At the r2SCAN+rVV10 level, Li2TaO3 (Immm) shows a bulk modulus of 161 GPa.

At the r2SCAN meta-GGA level, the potassium strontium iodide KSrI3 (R3c) shows a bulk modulus of 15 GPa.